Calculations on N on O's site next to Y on Ti's site in anatase TiO2 [I41/amd] (charge -1, spin 1/2, about C2v symmetry, nucleus: N with 2 Ti at 1.97 Å and 1 Y at 2.34 Å, part of the defect and with the most spin) with r²SCAN on HSE06 geometries (remark: this charge is never the stable one; in a test radical the isotropic part was over 25% off the all-electron value) yield a ¹⁴N Fermi contact hyperfine constant of 42.5 MHz and a ¹⁴N dipolar HFCC A_dip (A∥ = A_iso + 2A_dip) of 36.2 MHz.
With PBEsol on HSE06 geometries, we obtain for the complex formed by a C dopant on a B site and a C dopant on a B site in h-boron nitride [P63/mmc] (at the measured lattice, charge +1, spin 1/2, about C2v symmetry, nucleus: N with 1 C at 1.39 Å and 2 B at 1.46 to 1.47 Å, 1.39 Å from the atom with the most spin, mean of 2 alike) a ¹⁴N Fermi contact hyperfine constant of -1.58 MHz, a ¹⁴N dipolar HFCC A_dip (A∥ = A_iso + 2A_dip) of 3.23 MHz, a ¹⁴N nuclear quadrupole coupling constant of 2.28 MHz and an integrated spin magnetization in the atom's Voronoi volume of 0.058 electrons.
With HSE06 hybrid DFT, we obtain for Be on Al's site next to Zr on Al's site in wurtzite AlN [P63mc] (charge +1, spin 1/2, about C1 symmetry, nucleus: N with 3 Al at 1.88 to 1.89 Å, with the most spin) a ¹⁴N Fermi contact hyperfine constant of 22.5 MHz, a ¹⁴N dipolar HFCC A_dip (A∥ = A_iso + 2A_dip) of 35.5 MHz, a ¹⁴N nuclear quadrupole coupling constant of 5.70 MHz, a η_EFG of 0.01, an integrated spin magnetization in the atom's Voronoi volume of 0.771 electrons and a site-projected net spin of s character (PAW sphere) of 0.018 electrons.
With PBEsol on HSE06 geometries, we obtain for the complex formed by a N dopant on an O site and a Ta dopant on a Hf site in ordered Hf0.5Zr0.5O2 [Pc] (polar orthorhombic phase, Hf and Zr in alternate (001) planes, charge +1, spin 1/2, on the O site with 2 Hf and 1 Zr at a mean 2.11 Å, about C1 symmetry, nucleus: N with 1 Ta at 2.00 Å, 1 Hf at 2.25 Å and 1 Zr at 2.28 Å, part of the defect and with the most spin) (remark: this charge is never the stable one) a ¹⁴N Fermi contact hyperfine constant of 16.0 MHz, a ¹⁴N dipolar HFCC A_dip (A∥ = A_iso + 2A_dip) of 32.5 MHz, a ¹⁴N nuclear quadrupole coupling constant of 5.10 MHz and an integrated spin magnetization in the atom's Voronoi volume of 0.732 electrons.
Calculations on the complex formed by a Li dopant on a Ga site and interstitial Be in gallium nitride (charge +1, spin 1/2, about Cs symmetry, nucleus: N with 1 Li at 1.93 Å and 3 Ga at 1.95 to 2.03 Å, with the most spin) with PBEsol on HSE06 geometries yield a ¹⁴N Fermi contact hyperfine constant of 11.7 MHz, a ¹⁴N dipolar HFCC A_dip (A∥ = A_iso + 2A_dip) of 19.6 MHz, a ¹⁴N nuclear quadrupole coupling constant of 1.39 MHz and an integrated spin magnetization in the atom's Voronoi volume of 0.422 electrons.
Calculations on the complex formed by a Hf dopant on a Si site and Si on the N site in beta-silicon nitride (charge 0, spin 1/2, on the N site with 3 Si at a mean 1.74 Å, about C1 symmetry, nucleus: N with 3 Si at 1.71 to 1.72 Å, 3.87 Å from the atom with the most spin) with DD-PBE0 on HSE06 geometries yield a ¹⁴N Fermi contact hyperfine constant of 12.8 MHz, a ¹⁴N dipolar HFCC A_dip (A∥ = A_iso + 2A_dip) of 1.22 MHz, a ¹⁴N nuclear quadrupole coupling constant of -2.17 MHz and an integrated spin magnetization in the atom's Voronoi volume of 0.025 electrons.
With HSE06 hybrid DFT, we obtain for Al on Zr's site next to N on O's site in monoclinic ZrO2 [P21/c] (charge +3, spin 1/2, on the O site with 3 Zr at a mean 2.09 Å, about C1 symmetry, nucleus: N with 2 O at 1.30 to 1.35 Å, 1 Al at 1.92 Å and 1 Zr at 2.86 Å, part of the defect and with the most spin) a ¹⁴N Fermi contact hyperfine constant of 40.3 MHz, a ¹⁴N dipolar HFCC A_dip (A∥ = A_iso + 2A_dip) of 34.1 MHz, a ¹⁴N nuclear quadrupole coupling constant of 4.73 MHz, a η_EFG of 0.40, an integrated spin magnetization in the atom's Voronoi volume of 0.563 electrons and a site-projected net spin of s character (PAW sphere) of 0.021 electrons.
With r²SCAN on HSE06 geometries, we obtain for C on Si's site next to N on C's site in 4H-SiC [P63mc] (4H polytype, charge 0, spin 1/2, on the hexagonal site of C and the quasi-cubic site of Si, about Cs symmetry, nucleus: N with 3 Si at 1.77 Å, part of the defect, 2.76 Å from the atom with the most spin) (remark: in a test radical the isotropic part was over 25% off the all-electron value) a ¹⁴N Fermi contact hyperfine constant of 9.66 MHz and a ¹⁴N dipolar HFCC A_dip (A∥ = A_iso + 2A_dip) of 1.13 MHz.